* corundum (aluminum oxide), substitutional vanadium on the Al site, in its lowest form at each charge: DFT-r2SCAN (remark: not checked against measurements) (+/0) thermodynamic transition level above the valence band edge 2.24 eV, pressure derivative of the (+1/0) level position above the valence-band maximum 7 meV/GPa, shift per unit pressure of the (+1/0) trap depth measured from the conduction band edge, E<sub>C</sub> − E<sub>T</sub> 43 meV/GPa
* α-quartz silica, V<sub>O</sub>–V<sub>O</sub>, net spin 1 μB at charge +1 and 0 μB at charge 0, in a metastable form at charge +1: HISS (remark: one charge is never the lowest (negative U); this method missed its lab check) (+/0) thermodynamic transition level above the valence band edge 2.25 eV, (+/0) thermodynamic transition level below the conduction band edge 6.73 eV
* GaAs (gallium arsenide), point defect Rh<sub>i</sub>, in its lowest form at each charge: DFT-r2SCAN (+/0) thermodynamic transition level above the valence band edge 0.59 eV, pressure derivative of the (+1/0) level position above the valence-band maximum -2 meV/GPa, shift per unit pressure of the (+1/0) trap depth measured from the conduction band edge, E<sub>C</sub> − E<sub>T</sub> 113 meV/GPa
* ordered Hf<sub>0.5</sub>Zr<sub>0.5</sub>O<sub>2</sub> in P-1, no. 2, point defect W<sub>Zr</sub>, an ordered alloy: r²SCAN with HSE06 band edges (remark: spin-orbit coupling matters here, and is left out; less sure for a partly filled d or f shell; a charge may not be stable; an unsure finite-size correction; the carriers may be the host's own; the host's gap may be too narrow) (3-/4-) thermodynamic transition level above the valence band edge 5.26 eV, (3-/4-) thermodynamic transition level below the conduction band edge 0.12 eV
* monoclinic zirconium dioxide, F<sub>O</sub>–Sc<sub>Zr</sub>, in its lowest form at each charge: DFT-HSE06 (remark: not checked against measurements) (+/0) thermodynamic transition level above the valence band edge 0.32 eV, pressure derivative of the (+1/0) level position above the valence-band maximum -5 meV/GPa, shift per unit pressure of the (+1/0) trap depth measured from the conduction band edge, E<sub>C</sub> − E<sub>T</sub> 1 meV/GPa
* Cd replacing B next to a vacant N site in a free-standing h-BN monolayer: DFT-HSE06 (remark: the electrons may not be bound; such values missed their lab check) (-/2-) thermodynamic transition level above the valence band edge 6.58 eV, (-1/-2) transition level referenced to vacuum 0.01 eV
* an extra Rh atom in amorphous La2O3, mean over cells' lowest sites: HSE06 on r²SCAN geometries (remark: not checked against measurements; a learned potential made the glass) (3+/2+) thermodynamic transition level above the valence band edge 1.33 eV, (2+/+) thermodynamic transition level above the valence band edge 1.96 eV, (+/-) thermodynamic transition level above the valence band edge 3.08 eV
* rutile titanium dioxide, point defect Fe<sub>Ti</sub>: DD-RSH-CAM (remark: less sure for a partly filled d or f shell; this method missed its lab check) (3+/2+) thermodynamic transition level above the valence band edge 0.77 eV, (3+/2+) thermodynamic transition level below the conduction band edge 3.34 eV, (2+/-) thermodynamic transition level above the valence band edge 0.85 eV, (2+/-) thermodynamic transition level below the conduction band edge 3.27 eV, (-/2-) thermodynamic transition level above the valence band edge 3.44 eV, (-/2-) thermodynamic transition level below the conduction band edge 0.67 eV
* Os on Pt's site in free-standing monolayer 1T-PtS2: rev-vdW-DF2 (remark: such values missed their lab check) (+/0) thermodynamic transition level above the valence band edge 0.20 eV, (+/0) thermodynamic transition level below the conduction band edge 1.56 eV, (+1/0) transition level referenced to vacuum -6.36 eV, (0/-) thermodynamic transition level above the valence band edge 1.24 eV, (0/-) thermodynamic transition level below the conduction band edge 0.52 eV, (0/-1) transition level referenced to vacuum -5.32 eV
* an adatom of F on free-standing monolayer SnSe (puckered): r²SCAN+rVV10 (remark: such values missed their lab check) (+/-) thermodynamic transition level above the valence band edge 0.33 eV, (+/-) thermodynamic transition level below the conduction band edge 1.06 eV, (+1/-1) transition level referenced to vacuum -4.32 eV
* monoclinic hafnia, Ta<sub>Hf</sub>–H<sub>i</sub>, net spin 1 μB at charge -1 and 2 μB at charge -2, in a metastable form at charge -1: DFT-r2SCAN (remark: the pair isn't bound at some charges; this method missed its lab check) (-/2-) thermodynamic transition level above the valence band edge 4.46 eV, (-/2-) thermodynamic transition level below the conduction band edge 0.13 eV
* 4H-silicon carbide, Mg<sub>Si</sub>–Si<sub>C</sub>, on the quasi-cubic site of C and the quasi-cubic site of Si, net spin 1 μB at charge +3 and 2 μB at charge +2: DFT-r2SCAN (remark: it has rearranged away from the named sites; one charge is never the lowest (negative U); this method missed its lab check) (3+/2+) thermodynamic transition level above the valence band edge 0.85 eV, (3+/2+) thermodynamic transition level below the conduction band edge 1.75 eV